DFT results

compound	system	functional	remark	onset of the O K-edge absorption (where the cross-section reaches 0.25 Mb) [eV]	centroid of the O K-edge absorption (over 528 to 548 eV) [eV]	peak energy of the O K-edge absorption (1st of 3 peaks) [eV]	peak energy of the O K-edge absorption (2nd of 3 peaks) [eV]	peak energy of the O K-edge absorption (3rd of 3 peaks) [eV]
InGaZnO4 in the amorphous phase	O atom (neighbours Ga at 1.83 Å (which has 4 O), In at 2.07 Å (6 O), In at 2.13 Å (6 O)), sample from quench run 8, no defects, structurally rearranged to lower energy, line broadening of 1 eV, absolute energy scale set by the measured peak of ZnO	r2SCAN with a full core hole	such values missed their lab check; a learned potential made the glass	531.70	538.60	533.0	535.0	538.7